antipolar Pbca Hf₀.₅Zr₀.₅O₂ (100) slab in vacuum (6 cation layers), hkl relative to a 10.0 Å × 5.2 Å × 5.1 Å cell, alternating Hf and Zr cation planes, each surface covered with 1 HF per 27 Å² cell by r²SCAN+rVV10 (remark: not checked against measurements) => cation interlayer distance d_1,2, counted from the surface and averaged over the two sides of the slab 2.307 Å, cation interlayer distance d_2,3, counted from the surface and averaged over the two sides of the slab 2.700 Å, cation interlayer distance d_3,4, counted from the surface and averaged over the two sides of the slab 2.310 Å